Calculated properties

Calculations on CsTlPb (Cm) (spin-unpolarized) with r2SCAN yield a formation energy of -0.21 eV per atom.
With r2SCAN, we obtain for La6CoSi3 (Immm) a largest atomic moment of 0.86 μB, a magnetisation of 0.00 T, a size of the spin polarisation at Fermi level of 0.0 % and a lead of parallel spins over the best other order of -10 meV per magnetic atom.